DFT results

gas-phase ScCl2⁺ production via e⁻ + Sc(SiH3)Cl2 → ScCl2⁺ + SiH3 + 2e⁻
functional: CCSD(T)//ωB97X-D3(BJ)
remark: not checked against measurements
thermochemical threshold energy at 0 K: 9.60 eV

adsorbed CH3O on Cu(111)
functional: RPBE//rev-vdW-DF2
remark: the same calculation in rev-vdW-DF2 missed its lab check
formation energy (against CH4(g), H2O(g) and H2(g)): 1.69 eV

amorphous InGaZnO4 with 6.9×10¹⁴ OH/cm², reaction O-H* + O-ZnEt* → (O)2Zn* + C2H6 (later ligand exchange; following O-H* + ZnEt2 → O-ZnEt* + C2H6; the grafted Zn is bonded to two O of the surface), cell cross-section 1.16 nm² parallel to the surface
functional: transition-state theory on r2SCAN+rVV10
remark: this method missed its lab check on barriers; a higher saddle may lie on the way; may be largely strain; one patch of a glass that a learned potential made
log10 of the rate constant of crossing the barrier in s⁻¹ (100 °C): -9.0
log10 of the rate constant of crossing the barrier in s⁻¹ (200 °C): -4.4
log10 of the rate constant of crossing the barrier in s⁻¹ (300 °C): -1.5
log10 of the rate constant of crossing the barrier in s⁻¹ (400 °C): 0.6

alpha-quartz SiO2 [P3221], complex of aluminum on the silicon site and a copper interstitial (Al_Si–Cu_i), charge +1, spin 1/2, about C1 symmetry, nucleus: Al with 4 O at 1.67 to 1.81 Å, part of the defect, 2.73 Å from the atom with the most spin
functional: DD-PBE0 on HSE06 geometries
remark: the isotropic part lacks core polarization
isotropic ²⁷Al hyperfine coupling a: -3.50 MHz
axial ²⁷Al hyperfine coupling b (A∥ = a + 2b): 0.87 MHz